Within r²SCAN, a dilute Zn solute in Cu7Ag (Fm-3m) (remark: it replaces Ag) is found to have a heat of solution at saturation of -0.53 eV and a change of volume of -4.6 Å³ per solute atom.
trigonal BiClPo (P3m1) was studied in r2SCAN+rVV10, where its exfoliation energy equals 20.8 meV/Å², its exfoliation energy equals 112 meV/atom, its layer step in vacuum level equals 1.42 eV, its layer thickness between outermost nuclei equals 3.42 Å and its layer strain when freed equals 0.0 %.
Within r2SCAN+rVV10 with HSE06 band edges, Va_Cd in wurtzite CdSe (remark: further charges may be stable) is found to have a zero phonon line (electron capture at charge -1) of 0.75 eV, a relaxation energy (electron capture at charge -1) of 0.40 eV, a mean phonon energy (electron capture at charge -1) of 13 meV, a lower bound on the Huang Rhys factor (electron capture at charge -1) of 30.9, a classical barrier to nonradiative capture (electron capture at charge -1) of 0.08 eV and an emission peak if radiative (electron capture at charge -1) of 0.35 eV.
A vanadium substitutional on Sn in kesterite BeCu2Se4Sn was studied in r2SCAN with HSE06 band edges, where its zero phonon line (hole capture at charge -1) equals 0.69 eV, its relaxation energy (hole capture at charge -1) equals 0.06 eV, its emission peak if radiative (hole capture at charge -1) equals 0.63 eV and its emission width at 300 K (hole capture at charge -1) equals 0.13 eV.
Mg on Hf's site next to Y on Hf's site in monoclinic HfO2 (P21/c) was studied in HSE (remark: the host may rearrange around Mg_Hf–Y_Hf(+2)), where its net spin moment (charge +2) equals 3 μB.
Within r2SCAN with HSE06 band edges, N on B's site in Ga7BN8 (Cm) is found to have a transition level above valence band (+2/+1) of 0.81 eV, a transition level below conduction band (+2/+1) of 2.58 eV, a transition level above valence band (+1/0) of 1.05 eV, a transition level below conduction band (+1/0) of 2.35 eV, a transition level above valence band (0/-1) of 2.09 eV and a transition level below conduction band (0/-1) of 1.31 eV.
Within r²SCAN, the tetragonal In2NTi6 (101) surface (I4/mmm) (Ti termination above Ti2In) is found to have an outer atoms move out from slab middle (Ti) of -0.04 Å.
Cr_Sc in monoclinic Al7N8Sc (Cm) was studied in r2SCAN with HSE06 band edges, where its transition level above valence band (0/-1) equals 4.15 eV, its transition level below conduction band (0/-1) equals 1.20 eV, its transition level above valence band (-1/-2) equals 5.18 eV and its transition level below conduction band (-1/-2) equals 0.17 eV.
monoclinic PSY4 (C2/m) was studied in r2SCAN+rVV10, where its energy of formation equals -1.38 eV per atom.
Neutral Va_Si in hardystonite (Ca2O7Si2Zn) (silicon chemical potential at its upper limit) was studied in r²SCAN, where its change of net moment equals 0.0 μB.
The dilute limit of Cu doping in monoclinic Se4Ti3 (C2/m) was studied in r²SCAN (remark: it replaces Ti), where its heat of solution at saturation equals 0.51 eV and its change of volume equals -3.5 Å³ per solute atom.
Within r²SCAN, the tetragonal As4BeCdGe2 (001) surface (I-4) (a half-occupied layer of As termination above CdGe, from the bulk band edges) is found to have an ionization potential of 5.07 eV.
Within DD-RSH-CAM, F_O in tetragonal Ge3O4 (P42/mbc) (8g site at (0.33, 0.83, 0.25)) is found to have a transition level above valence band (+1/-1) of 2.55 eV and a transition level below conduction band (+1/-1) of 1.32 eV.
Within r²SCAN, the cubic Be2C (331) surface (Fm-3m) (Be termination above C) is found to have an outer atoms move out from slab middle (Be) of -0.09 Å.
Within RPA+ on r2SCAN's orbitals, Si_i migration in bulk 2H-Se2W (neutral charge state) (remark: r2SCAN's gap at that k-point is only 0.29 eV in one structure, and the RPA is unsure at small gaps; this method missed its lab check) is found to have a migration barrier (within the (0 0 1) plane) of 0.93 eV.
The (11-20) surface of La3AuSiS7 (P63) (ending in La over S, La and 2 S, from the bulk band edges) was studied in r²SCAN, where its electron affinity equals 2.19 eV.